formula, symmetry, case, method, remark, result
cubic yttrium oxide, -, "pair made of a missing O atom and a Zr-on-Y substitution (VO–ZrY), charge 0, spin 1/2, on the Y site with 6 O at a mean 2.28 Å, about C1 symmetry, nucleus: Y with 5 O at 2.26 to 2.32 Å, 3.75 Å from the atom with the most spin", r²SCAN on HSE06 geometries, -, net unpaired spin inside the atomic Voronoi polyhedron 0.174 electrons
monoclinic hafnium oxide, #14, "pair made of a W-on-Hf substitution and a Sc-on-Hf substitution (WHf–ScHf), charge 0, spin 1/2, about C1 symmetry, nucleus: Hf with 7 O at 2.04 to 2.29 Å, 3.39 Å from the atom with the most spin", DD-PBE0 on HSE06 geometries, -, net unpaired spin inside the atomic Voronoi polyhedron 0.008 electrons
HZO, #7, "Ag-on-Hf substitution (AgHf), polar orthorhombic phase, Hf and Zr in alternate (001) planes, charge -2, spin 1/2, about C1 symmetry, nucleus: Zr with 7 O at 2.05 to 2.24 Å, 3.44 Å from the atom with the most spin", r²SCAN on HSE06 geometries, -, net unpaired spin inside the atomic Voronoi polyhedron -0.002 electrons
4H-silicon carbide, #186, "pair made of a Mg-on-Si substitution and C on the Si site (MgSi–CSi), 4H polytype, charge +1, spin 3/2, on the hexagonal site of Si and the quasi-cubic site of Si, about Cs symmetry, nucleus: Si with 4 C at 1.85 to 1.89 Å, 4.48 Å from the atom with the most spin, mean of 2 alike", r²SCAN on HSE06 geometries, -, net unpaired spin inside the atomic Voronoi polyhedron 0.003 electrons
c-silicon, -, "substitutional Cl impurity (ClSi), charge 0, spin 1/2, about C1 symmetry, nucleus: Si with 4 Si at 2.35 to 2.36 Å, 6.82 Å from the atom with the most spin", PBEsol on HSE06 geometries, may be spin-contaminated, net unpaired spin inside the atomic Voronoi polyhedron 0.010 electrons
diamond (carbon), -, "pair made of a substitutional N impurity and a substitutional Al impurity (NC–AlC), charge -1, spin 1/2, about Cs symmetry, nucleus: C with 3 C at 1.49 to 1.50 Å, with the most spin", r²SCAN on HSE06 geometries, -, net unpaired spin inside the atomic Voronoi polyhedron 0.529 electrons
α-quartz silica, #154, "pair made of a Li interstitial defect and a B-on-Si substitution (Li_{i}–B_{Si}), charge +1, spin 1/2, about C1 symmetry, nucleus: Si with 4 O at 1.59 to 1.67 Å, 1.67 Å from the atom with the most spin", HSE06 hybrid DFT, -, net unpaired spin inside the atomic Voronoi polyhedron -0.009 electrons; s-orbital spin population in the atom's PAW sphere -0.004 electrons; atomic p spin population ρ_p (PAW sphere) -0.010 electrons
hafnon (hafnium silicate), -, "pair made of a La-on-Hf substitution and a F-on-O substitution (LaHf–FO), charge -1, spin 1/2, about Cs symmetry, nucleus: Si with 4 O at 1.64 to 1.68 Å, 2.87 Å from the atom with the most spin", HSE06 hybrid DFT, this charge is never the stable one, net unpaired spin inside the atomic Voronoi polyhedron 0.123 electrons; s-orbital spin population in the atom's PAW sphere 0.004 electrons; atomic p spin population ρ_p (PAW sphere) 0.018 electrons; integrated d spin density inside the atomic PAW sphere 0.016 electrons
hexagonal lanthanum oxide, #164, "pair made of a missing O atom and a F-on-O substitution (VO–FO), charge -3, spin 1, on the O site with 6 La at a mean 2.73 Å and the O site with 4 La at a mean 2.39 Å, about C1 symmetry, nucleus: F with 6 La at 2.64 to 2.95 Å and 1 O at 2.98 Å, part of the defect, 2.91 Å from the atom with the most spin", r²SCAN on HSE06 geometries, the ground state is unsure, net unpaired spin inside the atomic Voronoi polyhedron 0.067 electrons
rutile tin dioxide, -, "pair made of a missing Sn atom and a Nb-on-Sn substitution (VSn–NbSn), charge -2, spin 1/2, about C1 symmetry, nucleus: Sn with 6 O at 2.06 to 2.07 Å, 3.56 Å from the atom with the most spin", HSE06 hybrid DFT, -, net unpaired spin inside the atomic Voronoi polyhedron -0.001 electrons; s-orbital spin population in the atom's PAW sphere -0.001 electrons; atomic p spin population ρ_p (PAW sphere) -0.001 electrons
2H-aluminum nitride, -, "pair made of a missing N atom and a Zn-on-Al substitution (VN–ZnAl), charge -1, spin 1/2, about Cs symmetry, nucleus: Al with 3 N at 1.88 to 1.91 Å, with the most spin", HSE06 hybrid DFT, -, net unpaired spin inside the atomic Voronoi polyhedron 0.196 electrons; s-orbital spin population in the atom's PAW sphere 0.032 electrons; atomic p spin population ρ_p (PAW sphere) 0.046 electrons; integrated d spin density inside the atomic PAW sphere 0.005 electrons
zinc-blende GeSi, -, "Hg-on-Si substitution (HgSi), an ordered alloy, charge 0, spin 1, about C3v symmetry, nucleus: Ge with 4 Si at 2.40 to 2.41 Å, 3.83 Å from the atom with the most spin, mean of 6 alike", DD-PBE0 on HSE06 geometries, the ground state is unsure, net unpaired spin inside the atomic Voronoi polyhedron 0.032 electrons